crystal; symmetry; case; theory; remark; result; observed
ScRuIn; -; thin film exposing the (10-10) face, ~11 Å thick, indexed on the ordered crystal's axes, outermost In replaced by Cd; optB88-vdW; -; density of states N(E) averaged over approximately E_F ± 0.2 eV 0.751 states/eV per atom; -
CuAl2-type FeGe2; -; point defect Os_Fe, substituted fraction x = 1/8; HSE06; -; "density of states N(E) averaged over approximately E_F ± 0.4 eV 0.219 states/eV per atom; spin polarization near E_F 37.45 %; net spin magnetisation per cell 16.32 Bohr magnetons; max. atomic spin moment m_s 2.943 Bohr magnetons"; -
KTaS5; P2_1/c; neutral point defect Va_S (site 5 of 10), 56-atom supercell, referenced to the pure elements; HSE06; doubtful: it includes the strain energy of another functional's geometry; energy of formation 0.47 eV; -
Ba8SnGe3P8; P1; -; PET-MAD-S 1.6 (machine-learned potential); -; "isotropic aggregate V_S 2.194 km/s; Debye temperature from elastic constants 232.5 K"; -
LaYPdCu; F-43m; Ni substituting for Cu, 1 in 8; r2SCAN; -; density of states N(E) averaged over approximately E_F ± 0.4 eV 0.702 states/eV per atom; -
Mg5La4Y; P4/mmm; -; r2SCAN; -; density of states N(E) averaged over approximately E_F ± 0.2 eV 1.078 states/eV per atom; -
Cd2HgZn3Te6; Pm; neutral point defect Va_Te (site 2 of 6), 24-atom supercell, referenced to the pure elements; MACE-MPA-0 (machine-learned potential); -; energy of formation 2.60 eV; -
Ba2MgAg3Sn4; C222; Al substituting for Sn (site 1 of 3), 1 in 12; r2SCAN; -; "cell parameter a 6.699 Å; b 6.691 Å; cell length c 12.05 Å; average bond length at the dopant site (4 nearest neighbors) 2.748 Å; change in cell volume per atom -1.050 %"; -
GeO2; Pna2_1; -; r2SCAN; -; ΔE_f -1.75 eV per atom; GeO2 (phase not stated): formation enthalpy -580 kJ/mol, or -2.004 eV/atom (298 K)
Fe5RhPt2; I4/mmm; point defect Ag_Rh, substituted fraction x = 1/4; MACE-MPA-0 (machine-learned potential); -; ΔE_sub 1.26 eV; -
K2Ni4TeSe3; Amm2; -; HSE06; -; calculated energy band gap 0.00 eV; -
YNp3H8; Pm-3m; -; HSE06; -; calculated energy band gap 0.00 eV; -
Pd2Ni3; Pm; -; MS1; -; net magnetization 0.68 μB/atom; -
Ta2CSb2; R-3m; -; HSE06+D3(BJ); -; calculated energy band gap 0.00 eV; -
K4GaBr5; I4; neutral point defect Va_Br (5-fold site), 30-atom supercell, referenced to the pure elements; SevenNet-l3i5 (machine-learned potential); doubtful; energy of formation 2.21 eV; -
IrCo2Pt(11-20) surface; R-3m; 13.2 Å slab; PBEsol; -; surface energy per unit area 2.67 J/m²; -